{"compound": "gas-phase reaction AlH3(NMe3) → AlH(NMe3) + H2", "method": "transition-state theory on ωB97M-V//PBE0-D3(BJ)", "remark": "not checked against measurements", "log10[k∞(200 °C)/s⁻¹]": -16.6, "log10[k∞(300 °C)/s⁻¹]": -11.2, "log10[k∞(400 °C)/s⁻¹]": -7.5}
{"compound": "gas-phase reaction BiH2(OMe) → BiH + MeOH", "method": "transition-state theory on r2SCAN-D4//PBE0-D3(BJ)", "remark": "not checked against measurements; the products need a change of spin", "log10[k∞(200 °C)/s⁻¹]": -2.4, "log10[k∞(300 °C)/s⁻¹]": 0.4, "log10[k∞(400 °C)/s⁻¹]": 2.4}